Compound  Space group  Method  Volume [Å³/atom]
Li5Sb  P6/mmm  DFT-r2SCAN  17.6
monoclinic Tl2TiS3  P2_1/m, monoclinic  DFT-r2SCAN  24.0
orthorhombic ZnAu(CN)3  Aem2, orthorhombic  DFT-r2SCAN  18.7
BaPbTeO6  P312  DFT-r2SCAN  16.6